Formula  Symmetry  System  Functional  Remark  Density of states within about 0.2 eV of the Fermi energy [states/eV per atom]
LaIrAuGa2  P4/nmm  -  DFT (PBEsol)  -  0.694
ScGe3  No. 63  (001) facet, 7.6 Å film  DFT (PBEsol)  -  0.500
Ta4Cr  I4/m  -  rev-vdW-DF2+SOC  -  1.146
AuAgIn4  No. 123  (101) facet, 15.1 Å film  HSE06 hybrid DFT  -  0.370
Hf2NbGa  -  (110) film, about 7 Å thick, with Zn for the outermost Ga  v2-sregTM  doubtful  0.956
Zr2CuSi4  No. 63  (001) facet, 9.2 Å film  DFT-LDA  -  0.474
Ta4WRu  No. 123  (110) facet, 9.0 Å film  MS-B86bl  -  0.797
SrRh2Sn2  No. 139  (100) facet, 4.4 Å film  DFT (PBEsol)  doubtful  0.798